Within r2SCANh, Nb12Bi3TmO36 (Cm, #8) (NM calculation) is found to have a formation enthalpy of -2.74 eV/atom.
AlYN2 (Pna21, #33) was studied in HSE, where its formation enthalpy equals -1.48 eV/atom.
Ba3Mo2O7 (I4/mmm) was studied in r²SCAN, where its formation enthalpy equals -2.69 eV/atom.
Within r²SCAN, Pd15Sb (P4/mmm, #123) is found to have a formation enthalpy of -0.12 eV/atom.
Zn2Na2Se3 (C2/c, #15) was studied in r²SCAN, where its formation enthalpy equals -1.04 eV/atom.
Within HSE, Ga7La8SbO24 (P-1, #2) is found to have a formation enthalpy of -2.69 eV/atom.
Within r²SCAN, Sc5Si2Te2 (Cmce, #64) is found to have a formation enthalpy of -1.06 eV/atom.
ZnRh2Y2 (Immm, #71) was studied in r²SCAN, where its formation enthalpy equals -0.82 eV/atom.
CdCa2TeO6 (P21/c, #14) was studied in r2SCAN+rVV10, where its formation enthalpy equals -2.25 eV/atom.
Ca2GeO4 (Fd-3m, #227) was studied in HSE, where its formation enthalpy equals -2.49 eV/atom.
MoHfO5 (C2/c, #15) was studied in HSE, where its formation enthalpy equals -2.58 eV/atom.
Within r2SCAN+rVV10, YBi2O4I (P4/mmm) is found to have a formation enthalpy of -2.15 eV/atom.
HfZr2N (Cmc21) was studied in r2SCAN+rVV10, where its formation enthalpy equals -1.07 eV/atom.
Within r²SCAN, La3Pd6Al2 (Im-3m) is found to have a formation enthalpy of -0.86 eV/atom.
Within r²SCAN, Zr3Te (I-4, #82) is found to have a formation enthalpy of -0.58 eV/atom.
LiGeSbTe3 (Imm2, #44) was studied in r2SCAN+rVV10, where its formation enthalpy equals -0.34 eV/atom.